r²SCAN+rVV10 predicts that an antiparallel bilayer of GaSe-type AlTe sliding from AbbA BaaB to AbbA CbbC stacking (bottom-up stacking notation, uppercase anions) (remark: not checked against measurements) has an interlayer binding energy (in AbbA BaaB stacking) of 13.63 meV/Å², a sliding barrier per unit cell out of AbbA BaaB stacking of 16.94 meV per unit cell, a sliding barrier per area (out of AbbA BaaB stacking) of 1.177 meV/Å², a sliding barrier out of AbbA CbbC stacking of 14.04 meV per unit cell and a peak interlayer shear stress (out of AbbA BaaB stacking) of 240 MPa.
rev-vdW-DF2 predicts that a stack of MoS2, WS2 and MoS2 (bottom to top) in AbA BaB AbA stacking (sites lettered from the bottom, anions in capitals, strained to a common lattice) (remark: not checked against measurements; this method probably binds layers somewhat too strongly) has a layer-layer binding energy per vdW interface of 22.70 meV Å⁻².
optB86b-vdW predicts that a parallel bilayer of GeI2 sliding from AbC AbC to AbC BcA stacking (bottom-up stacking notation, uppercase anions) (remark: not checked against measurements; sensitive to the choice of valence shells) has an Eb in AbC AbC stacking of 16.51 meV Å⁻², a sliding barrier relative to AbC AbC stacking of 18.91 meV per unit cell, an areal energy barrier to sliding, leaving the AbC AbC stacking configuration of 1.229 meV Å⁻², a sliding activation energy out of AbC BcA stacking of 14.39 meV per unit cell and an ideal interlayer shear strength for sliding from AbC AbC stacking of 250 MPa.
rev-vdW-DF2 predicts that 5L WS2 with AbA/BaB/CbC/BaB/AbA stacking (bottom-up stacking notation, uppercase anions) (remark: not checked against measurements; this method probably binds layers somewhat too strongly) has a layer-layer binding energy per vdW interface of 22.71 meV Å⁻².
optB86b-vdW gives the PtSe2(1L)/Al2Se3(1L) stack (polar Al2Se3, α-In2Se3 prototype) (1x1 on 1x1, misfit strain in the polar layer, its P away from PtSe2, 6-coordinate side at the interface) (remark: not checked against measurements; sensitive to the choice of valence shells) an interlayer binding energy Eb of 21.37 meV Å⁻² and a van der Waals gap (distance between facing atomic planes) of 3.040 angstrom.
rev-vdW-DF2 predicts that a bilayer of GaSe-type Ga2SeTe (Se-Ga-Ga-Te from the bottom) on SnSe2 sliding from AbC AccA to AbC BaaB stacking (atomic planes listed from the bottom, A/B/C for anions, layers strained to share one in-plane unit cell) (remark: not checked against measurements; rough, as the gap is nearly or fully closed; sensitive to the choice of valence shells) has an interlayer binding energy (in AbC BaaB stacking) of 16.45 meV/Å², a sliding barrier out of AbC BaaB stacking of 18.19 meV per unit cell, a sliding barrier per area (out of AbC BaaB stacking) of 1.387 meV/Å², a ΔEs per unit cell, starting from AbC AccA stacking of 17.83 meV per unit cell and a peak interlayer shear stress (out of AbC BaaB stacking) of 328 MPa.
rev-vdW-DF2 predicts that a bilayer of HfSSe (Se-Hf-S from the bottom) on SnS2 sliding from AbC AbC to AbC BcA stacking (sites lettered from the bottom, anions in capitals, strained to a common lattice) (remark: not checked against measurements; sensitive to the choice of valence shells) has an Eb in AbC AbC stacking of 18.73 meV Å⁻², a sliding barrier relative to AbC AbC stacking of 25.95 meV per unit cell, an areal energy barrier to sliding, leaving the AbC AbC stacking configuration of 2.218 meV Å⁻², a sliding activation energy out of AbC BcA stacking of 8.68 meV per unit cell and an ideal interlayer shear strength for sliding from AbC AbC stacking of 461 MPa.
LDA predicts that a bilayer of GaSe-type Ga2SSe (S-Ga-Ga-Se from the bottom) on ZrS2 sliding from AbC AccA to AbC BaaB stacking (atomic planes listed from the bottom, A/B/C for anions, layers strained to share one in-plane unit cell) (remark: not checked against measurements; the LDA lacks long-range dispersion) has an interlayer binding energy (in AbC AccA stacking) of 10.63 meV/Å².